Computed values

crystal, space group, system, method, remark, result
V2IrTe6(100) slab, C2/m, 9.6-Å-thick slab, PBEsol+DMFT, -, calculated band gap 0.0 eV
Ag3AuSe2, I4132, "Hg substituting for Au, 1 in 4", TPSS, doubtful: it includes the strain energy of another functional's geometry, substitution energy 0.4 eV
lutetium fluoride, Pm-3m, "neutral F self-interstitial, 32-atom simulation cell", HSE06, -, calculated widest gap near the Fermi level 5.227 eV; calculated gap between filled and empty levels 3.733 eV; net spin moment of the cell 1 μB; largest spin moment on one atom 0.494 μB
Sn2Ge5C, P1, -, r²SCAN, -, lattice constant a 3.974 Å; lattice constant b 6.805 Å; lattice constant c 6.970 Å; density 5.720 g/cm³; mean distance to the nearest neighbour 2.287 Å; mean distance from C to its 4 nearest neighbours 2.163 Å
ordered Sn0.4Ge0.6Se0.8Te0.2(010) slab, Cm, 6.1-Å-thick slab, HISS+SOC, -, ionization potential 5.2 eV
Mg4Cd2Y3Ag3, Imm2, -, r²SCAN, -, volume 22 Å³ per atom
MgSn4Te5, R-3m, "(11-20) surface, 4.4 Å film", r²SCAN, -, ionization potential 5.2 eV
Zr2AuGe2(100) slab, P4/mbm, 3.4-Å-thick slab, rev-vdW-DF2, -, density of states within about 0.2 eV of the Fermi level 0.857 states/eV per atom